Crystal  Symmetry  System  Method  Result
Zn5S3Se2  Imm2  -  MACE-MPA-0 (machine-learned potential)  mean atomic volume 19.0 Å³ per atom
Sn3C5  No. 215  -  PET-OMAD-S (machine-learned potential)  lowest ω_opt(Γ) (< 0 if imaginary) 157.6 cm^-1
ordered Sn0.125Ge0.125Si0.75  No. 6  uniaxial [010] strain of +1.5%, laterally clamped  PBEsol  energy difference ΔE with respect to the unstrained lattice 2.328 meV/atom; uniaxial stress (tension positive) 2.284 GPa
TiN  -  uniaxially strained by +2% along [001]  MEAM (force field)  lowest ω_opt(Γ) (< 0 if imaginary) 478.1 cm^-1
LiAuPd2  No. 225  -  vdW-DF-cx  mean atomic volume 15.1 Å³ per atom
TaTlPb2O6  No. 225  -  SevenNet-l3i5 (machine-learned potential)  E_f -1.54 eV per atom
Be3HgS3Se  No. 156  -  PBE  Voigt–Reuss–Hill shear modulus 33.90 GPa; Hill Young's modulus EH 87.98 GPa; second-order elastic constant C11 118.1 GPa; second-order elastic constant C12 43.22 GPa; second-order elastic constant C13 39.29 GPa
alpha-Ga2O3  No. 167  ε_biax = +1.6% in the (0001) plane, all other strains zero  PBEsol  harmonic mean of the directional hole effective masses 1.469 m0; energy difference ΔE with respect to the unstrained lattice 7.964 meV/atom; average in-plane stress (σxx + σyy)/2 (tensile > 0) 8.340 GPa